Task: estimate the DFT-r2SCAN result for Al replacing Ge adjacent to a H interstitial (Al_Ge–H_i) in alpha-quartz GeO2 (in its lowest form at each charge) (remark: not checked against measurements).
Answer: P_min (q = 0), lowest principal value of the elastic dipole tensor Pij (P > 0 for expansion) -0.8 eV, middle principal value of the elastic dipole tensor Pij at q = 0 (positive = expands the crystal) 1.0 eV and maximum eigenvalue of the elastic dipole tensor Pij for q = 0 (positive = expansive) 3.3 eV

Task: estimate the DD-r2SCAN result for B replacing Ga adjacent to Sc replacing Ga (B_Ga–Sc_Ga) in gallium nitride (GaN) (in its lowest form at each charge) (remark: not checked against measurements).
Answer: P_min (q = 0), lowest principal value of the elastic dipole tensor Pij (P > 0 for expansion) -11.2 eV, middle principal value of the elastic dipole tensor Pij at q = 0 (positive = expands the crystal) -9.5 eV and maximum eigenvalue of the elastic dipole tensor Pij for q = 0 (positive = expansive) -7.8 eV

Q: What does DFT-r2SCAN give for C on B's site next to O on N's site in BN (space group F-43m) (in its lowest form at each charge) (remark: not checked against measurements)?
A: The lowest principal value of the defect elastic dipole, q = +1, Fermi energy at the valence-band maximum (expansion positive) is -4.7 eV, the intermediate principal component of the defect elastic dipole in charge state +1, Fermi energy at the valence-band maximum, positive for a defect that expands the host is -4.7 eV and the largest principal value of the elastic dipole tensor in charge state +1 with the Fermi level at the VBM (positive for lattice expansion) is 18.7 eV.

Task: estimate the DD-r2SCAN result for C replacing P adjacent to C replacing P (C_P–C_P) in indium phosphide (InP) (in its lowest form at each charge) (remark: the pair may not be bound).
Answer: lowest principal value of the defect elastic dipole, q = -2, Fermi energy at the valence-band maximum (expansion positive) -20.0 eV, intermediate principal component of the defect elastic dipole in charge state -2, Fermi energy at the valence-band maximum, positive for a defect that expands the host -18.4 eV and largest principal value of the elastic dipole tensor in charge state -2 with the Fermi level at the VBM (positive for lattice expansion) -18.4 eV